Simulation summary

Task: estimate the GGA-PBEsol result for Ba5Ga5Sn [P-6m2] (remark: doubtful).
Answer: N(E) within ~0.4 eV of E_F 0.415 states/eV per atom

Task: estimate the HSE06 hybrid DFT result for a neutral vacant Pd site (site 5 of 5) in ScNbPd14 [P4/mmm] (32-atom cell).
Answer: N(E) within ~0.4 eV of E_F 0.547 states/eV per atom

Q: What does r2SCAN+D3(BJ) give for Ti3Nb2CN4 [I4mm]?
A: The N(E) within ~0.4 eV of E_F is 0.383 states/eV per atom.

Task: estimate the vdW-DF-cx result for FeCo2Ni2 [I4mm].
Answer: N(E) within ~0.4 eV of E_F 1.148 states/eV per atom, spin polarisation in the vicinity of the Fermi level -47.59 % and maximum local spin moment 2.548 μB

Q: What does r2SCAN meta-GGA give for a Ti atom occupying a W lattice site (site 2 of 2) in Ta5W2CN6 [P3m1] (25% Ti)?
A: The N(E) within ~0.4 eV of E_F is 0.291 states/eV per atom.

Task: estimate the rev-vdW-DF2 result for a Bi atom occupying a Te lattice site (site 1 of 4) in PtSTe [Pm] (1 in 8).
Answer: N(E) within ~0.4 eV of E_F 0.282 states/eV per atom

Task: estimate the HSE06 hybrid DFT result for BaNb6AgO9 [Pmm2] (middle pair).
Answer: N(E) within ~0.4 eV of E_F 0.167 states/eV per atom

Task: estimate the HSE06 hybrid DFT result for a neutral N-on-Si antisite in Ti4AlSiN2 [P-6m2] (32-atom cell).
Answer: N(E) within ~0.4 eV of E_F 0.326 states/eV per atom

Task: estimate the GGA-PBEsol result for Sc substituting for Sr (site 3 of 4) in Sr7Ca3 [C2/m] (14.3% Sc).
Answer: N(E) within ~0.4 eV of E_F 1.518 states/eV per atom

Task: estimate the GGA-PBEsol result for SrSnZnSb2 [Cmc21] (remark: doubtful: it relaxed to a cell whose proportions differ from the given one's by over 8%).
Answer: N(E) within ~0.4 eV of E_F 0.191 states/eV per atom

Q: What does HSE06 hybrid DFT give for a neutral vacant Mg site in Ca2MgNi2 [P4/mbm] (30-atom cell)?
A: The N(E) within ~0.4 eV of E_F is 0.457 states/eV per atom.

Task: estimate the HSE06 hybrid DFT result for La2Rh3PdGa4 [C222].
Answer: N(E) within ~0.4 eV of E_F 0.510 states/eV per atom

Q: What does HSE06 hybrid DFT give for Eu2Ca4Sn5Pb3 [C2]?
A: The N(E) within ~0.4 eV of E_F is 0.372 states/eV per atom, the spin polarisation in the vicinity of the Fermi level is 1.58 % and the maximum local spin moment is 7.005 μB.

Task: estimate the DFT-LDA result for a P atom occupying a N lattice site (site 4 of 4) in Hf2Ti5N7 [R-3m] (4.76% P).
Answer: N(E) within ~0.4 eV of E_F 0.397 states/eV per atom

Task: estimate the GGA-PBEsol result for a neutral vacant Rb site in C15 RbBi2 (24-atom cell) (remark: doubtful: the k-mesh, or the interpolation on it, may be too coarse).
Answer: N(E) within ~0.4 eV of E_F 0.303 states/eV per atom

Task: estimate the DFT-LDA result for a neutral Te vacancy (site 2 of 2) in TiTe2 [P63mc] (24-atom cell).
Answer: N(E) within ~0.4 eV of E_F 0.720 states/eV per atom

Task: estimate the r2SCAN meta-GGA result for a C atom occupying a N lattice site in Mn3AuN [Pm-3m] (1 in 8) (remark: not the ground state).
Answer: N(E) within ~0.4 eV of E_F 0.285 states/eV per atom, spin polarisation in the vicinity of the Fermi level -9.98 %, cell spin magnetic moment 87.51 μB and maximum local spin moment 3.472 μB

Task: estimate the OFR2 result for a Hg atom occupying a Ga lattice site (10-fold site) in La3Ga3Al8 [Immm] (1 in 9).
Answer: N(E) within ~0.4 eV of E_F 0.335 states/eV per atom

Task: estimate the r2SCAN meta-GGA result for Sc4Ir2Au [R-3m].
Answer: N(E) within ~0.4 eV of E_F 0.513 states/eV per atom

Q: What does HISS give for Sr2PtAl [R3m]?
A: The N(E) within ~0.4 eV of E_F is 0.654 states/eV per atom.

Q: What does HSE03 give for La2Pt2Mg [P4/mbm]?
A: The N(E) within ~0.4 eV of E_F is 0.641 states/eV per atom.

Task: estimate the GGA-PBEsol result for TlCoF6 [R-3].
Answer: N(E) within ~0.4 eV of E_F 0.487 states/eV per atom, spin polarisation in the vicinity of the Fermi level -90.98 % and maximum local spin moment 3.053 μB

Task: estimate the r2SCAN meta-GGA result for a neutral vacant Zn site in NiCu6Zn [P4/mmm] (32-atom cell).
Answer: N(E) within ~0.4 eV of E_F 0.372 states/eV per atom

Q: What does GGA-PBEsol give for Mn substituting for Mo (next to 12 Al) in Mo2NiAl5 [P4/mmm] (1 in 8)?
A: The N(E) within ~0.4 eV of E_F is 0.699 states/eV per atom, the spin polarisation in the vicinity of the Fermi level is 2.11 %, the cell spin magnetic moment is 1.112 μB and the maximum local spin moment is 1.962 μB.

Task: estimate the HSE06 hybrid DFT result for Pd8SnAs2 [P-1].
Answer: N(E) within ~0.4 eV of E_F 0.287 states/eV per atom

Q: What does DFT-LDA give for V6MoGe [Pm-3]?
A: The N(E) within ~0.4 eV of E_F is 0.979 states/eV per atom.

Q: What does HSE06 hybrid DFT give for an O atom occupying a N lattice site (site 4 of 4) in TaNb2N3 [P-3m1] (1 in 24)?
A: The N(E) within ~0.4 eV of E_F is 0.107 states/eV per atom.

Task: estimate the r2SCAN meta-GGA result for Pt4Ni3Cu9 [Amm2].
Answer: N(E) within ~0.4 eV of E_F 0.585 states/eV per atom, spin polarisation in the vicinity of the Fermi level -38.57 % and maximum local spin moment 0.877 μB

Q: What does r2SCAN+SOC give for Zn substituting for Mg in Mg2Sc6CO [Fm-3m] (1 in 6)?
A: The N(E) within ~0.4 eV of E_F is 0.760 states/eV per atom.

Q: What does HSE06 hybrid DFT give for a Na atom occupying a Ge lattice site in Cu2GeS3 [Imm2] (1 in 5)?
A: The N(E) within ~0.4 eV of E_F is 0.294 states/eV per atom.

Task: estimate the r2SCAN meta-GGA result for a neutral vacant Sc site (14-fold site) in Sc4ZrO [P-1] (36-atom cell).
Answer: N(E) within ~0.4 eV of E_F 1.060 states/eV per atom

Q: What does HSE06 hybrid DFT give for a Fe atom occupying a Ni lattice site in Ir2CoNiAl4 [P4/mmm] (1 in 4)?
A: The N(E) within ~0.4 eV of E_F is 0.191 states/eV per atom, the spin polarisation in the vicinity of the Fermi level is 20.96 %, the cell spin magnetic moment is 4.227 μB and the maximum local spin moment is 1.399 μB.